Calculations on trigonal Li3SbTe3 (P31m, no. 157) with r2SCAN+rVV10 yield a volume per atom of 35 Å3/atom.